Computed values

We ran DFT-HSE06 on trigonal silicon carbide (SiC) (P3m1, #156) (ε_biax = +1.5% in the (11-20) plane) and found that its out-of-plane strain normal to (11-20) is -0.424 %.
We ran DFT-HSE06 on hexagonal cadmium telluride (ε_biax = +3% in the (11-20) plane) and found that its out-of-plane strain normal to (11-20) is -2.569 %.